the gas-phase reaction ZnMe(NEt2) → ZnHMe + EtN=CHMe | r2SCAN-D4//PBE0-D3(BJ) (remark: not checked against measurements) | ΔH‡_298K for a single step: 155.8 kJ/mol